Simulation summary

* a free-standing (010) film of 2 cation layers cut from polar orthorhombic (Pca21) ZrO2, polar axis c, with 2 H2O taken up on each face per 27 Å² cell: PBEsol on r2SCAN+rVV10 geometries (remark: the same calculation in r2SCAN+rVV10 missed its lab check) surface energy per unit area (mean of both faces, relative to the crystal and free H2O at 0 K) -0.2 J m-2